| Formula | Symmetry | Theory | Mean free path of conduction electrons at 300 K with the r2SCAN meta-GGA [nm] |
|---|---|---|---|
| YPt₈As₂ | C2/m, No. 12 | phonons alone in r2SCAN, at 300 K | 4.0 |
| hexagonal close-packed magnesium metal | - | phonons alone in r2SCAN, at 300 K | 26.5 |
| BaLa₃Se₄ | P6₃/mmc, No. 194 | phonons alone in r2SCAN, at 300 K | 5.4 |
| TbZrPt₆ | P4/mmm, No. 123 | phonons alone in r2SCAN, at 300 K | 26.7 |
| La₃B₂N₄ | Immm, No. 71 | phonons alone in r2SCAN, at 300 K | 14.7 |
| Ti₂AlSi₃ | Amm2, No. 38 | phonons alone in r2SCAN, at 300 K | 11.7 |
| TaNbB₂ | Amm2, No. 38 | phonons alone in r2SCAN, at 300 K | 16.6 |
| Hf₄SiC₂ | Cmcm, No. 63 | phonons alone in r2SCAN, at 300 K | 5.9 |
| ZrNb₂AlC₂ | P6₃/mmc, No. 194 | phonons alone in r2SCAN, at 300 K | 10.8 |
| W₃Mo₁₃ | Amm2, No. 38 | phonons alone in r2SCAN, at 300 K | 11.8 |
| Zr₃TiN₄ | R3̄m, No. 166 | phonons alone in r2SCAN, at 300 K | 4.0 |
| S-phase MgCuAl₂ | - | phonons alone in r2SCAN, at 300 K | 21.1 |
| Mg₂Ag₅Cd₅ | C2/m, No. 12 | phonons alone in r2SCAN, at 300 K | 21.2 |
| monoclinic V₆C₅ | C2/m, No. 12 | phonons alone in r2SCAN, at 300 K | 4.9 |
| Sc₃Ni₂Si₃ | Cmcm, No. 63 | phonons alone in r2SCAN, at 300 K | 7.2 |
| TiMoB | Cmcm | phonons alone in r2SCAN, at 300 K | 9.7 |
| K₃In₄Bi₄ | C2/m, No. 12 | phonons alone in r2SCAN, at 300 K | 3.7 |
| Na₃Pt₄Ge₄ | I4̄3m, No. 217 | phonons alone in r2SCAN, at 300 K | 9.7 |
| tetratin triphosphide | R3̄m, No. 166 | phonons alone in r2SCAN, at 300 K | 9.8 |
| KPd5As3 | Cmcm | phonons alone in r2SCAN, at 300 K | 3.7 |
| Ti₅TaC₆ | C2/m, No. 12 | phonons alone in r2SCAN, at 300 K | 12.2 |
| CsCl-type SmRh | - | phonons alone in r2SCAN, at 300 K | 14.5 |
| Ca₂Pd₄In₃ | Cmce, No. 64 | phonons alone in r2SCAN, at 300 K | 8.1 |
| B2 ScIr | Pm-3m | phonons alone in r2SCAN, at 300 K | 109.4 |
| V₅C₂ | C2/c, No. 15 | phonons alone in r2SCAN, at 300 K | 3.7 |
| YIr₃P | I4mm, No. 107 | phonons alone in r2SCAN, at 300 K | 5.5 |
| niobium subcarbide | P3̄m1, No. 164 | phonons alone in r2SCAN, at 300 K | 13.0 |
| ScPd₂In₂ | P3̄m1, No. 164 | phonons alone in r2SCAN, at 300 K | 17.5 |
| HoPt₄ | Imma, No. 74 | phonons alone in r2SCAN, at 300 K | 7.8 |
| Sc₃GeN₂ | P6₃/mmc, No. 194 | phonons alone in r2SCAN, at 300 K | 9.4 |
| Sc₂IrIn | Fm3̄m, No. 225 | phonons alone in r2SCAN, at 300 K | 3.6 |
| DyPd8P2 | C2/m | phonons alone in r2SCAN, at 300 K | 7.3 |